Q: What does r2SCAN give for V$_\text{Ga}^{×}$ (site 3 of 4) in In$_{2}$Ga$_{4}$AsSb$_{5}$ (Pm) (periodic cell with 24 atoms)?
A: The mean radial shift ⟨Δr⟩ of the defect's first neighbours (negative if inward) is -0.510 Å and the maximum host-atom displacement is 2.137 Å.

Q: What does PBEsol give for V$_\text{Nb}^{×}$ in Li$_{2}$TaNbO$_{6}$ (R3) (periodic cell with 40 atoms)?
A: The mean radial shift ⟨Δr⟩ of the defect's first neighbours (negative if inward) is 0.276 Å and the maximum host-atom displacement is 0.668 Å.

Q: What does r2SCAN give for a (10$\bar{1}$0)-oriented slab of CdSe (with a thickness of about 11 Å)?
A: The valence band maximum below the vacuum level is 5.85 eV.

Q: What does SevenNet-l3i5 (machine-learned potential) give for a 2D slab of MnNiSe$_{2}$ (R3m) (layer number N = 1) (remark: doubtful: it includes the strain energy of another functional's geometry)?
A: The enthalpy of formation is -0.23 eV/atom.